DFT results

bare C54-TiSi2(001), C atom (bonded to H, C and N) of intact adsorbed pyridine, coverage 0.64 per nm² | PBEsol ΔSCF on r²SCAN+rVV10 geometries (remark: not checked against measurements; the thin slab distorts; the surface is metastable, as it has a lower form) | core-level C 1s binding-energy shift (relative to C bonded to H, N and C in gaseous pyridine, after adding the adsorbate-free surface's work function) -2.70 eV
a-In–Ga–Zn–O with cation ratio In:Ga:Zn = 5:1:6, O atom (neighbours Zn at 1.91 Å (which has 4 O), Zn at 1.91 Å (4 O), In at 2.04 Å (5 O)), quenched sample no. 3, free of defects | LAK ΔSCF on r²SCAN geometries (remark: not checked against measurements; a learned potential made the glass) | ΔE<sub>B</sub>(O 1s) with respect to the pristine-film O average -0.02 eV
bare copper(111), reaction [C6H8]H* + RuO4 → [C6H8]ORuO2(OH)* at a full inhibitor layer of 1-hexyne (bound by BuCCH → C6H9* + ½ H2; 6.1 per nm²), 1.48 nm² surface unit cell | r²SCAN+rVV10 (remark: an unconfirmed saddle) | Bader net atomic charge of the reacting C at the saddle point -0.08 e | Bader net atomic charge of the reacting H at the saddle point 0.46 e
phosphosilicate glass with one P to eight Si (modelled as Si32P4O74), reaction Si-O + HBr → Si-Br + H-O of one molecule with one Si-O bond, at one 1.61 Å bond picked as typical, with the attacked Si bonded to 4 O, and the leaving O to 2 Si at an angle of 158° to the bond, at the transition state | r²SCAN+rVV10 (remark: the glass is a bond-switching model) | q<sub>Bader</sub>(attacked Si) 3.17 e | Bader charge q(O) of the leaving atom -1.51 e | net Bader charge on the reacting molecule's Br -0.63 e | net atomic charge of the transferred H from Bader analysis 0.63 e
titanium adatom on a single layer of GaS in vacuum, with no substrate | HSE (remark: such sites, shapes and spins missed their lab check) | total magnetic moment (spin only) in charge state +2 2 μB | distance from Ti to the nearest S atom, charge state q = +2 2.48 angstrom | Δz of Ti above the outermost atomic plane (q = +2) 1.42 angstrom | q<sub>Bader</sub>(Ti), charge state +2 1.44 e | total magnetic moment (spin only) in charge state +1 3 μB | distance from Ti to the nearest S atom, charge state q = +1 2.54 angstrom
bixbyite indium(III) oxide, nearest-neighbor Si<sub>In</sub>–O<sub>i</sub> pair, charge 0, spin 1/2, on the In site with 6 O at a mean 2.19 Å, about C1 symmetry, nucleus: In with 7 O at 2.09 to 2.47 Å, 2.09 Å from the atom with the most spin | PBEsol on HSE06 geometries (remark: this charge is never the stable one; the isotropic part lacks core polarization) | isotropic part of the ¹¹⁵In hyperfine interaction -73.4 MHz | anisotropic ¹¹⁵In hyperfine interaction constant b (A∥ = a + 2b) -1.08 MHz
wurtzite-structure GaN containing 16.7 at.% zinc and 16.7 at.% titanium relative to total cations, (0001) film, biaxial strain ε = +2%, one quasi-random cation arrangement in a Ga<sub>32</sub>Zn<sub>8</sub>Ti<sub>8</sub>N<sub>48</sub> cell | r²SCAN+rVV10 | mean Born effective charge of Ga, ⊥ c 2.77 e | mean Born effective charge of gallium parallel to the c axis 2.89 e | mean Born effective charge of Zn, ⊥ c 1.98 e | mean Born effective charge of zinc parallel to the c axis 2.10 e | mean Born effective charge of Ti, ⊥ c 3.55 e | mean Born effective charge of titanium parallel to the c axis 4.03 e
Al(100) slab, initially bare, with F surface coverage of 3.1 atoms per square nanometre, removal of one surface atom as AlF(g), surface unit cell of 1.27 nm² | rev-vdW-DF2//r²SCAN+rVV10 (remark: not checked against measurements; a rebuilt layer, which a real surface needn't reach; an upper bound) | ΔE<sub>rem</sub> (minimum over sites found, any ligands supplied by the surface) 2.03 eV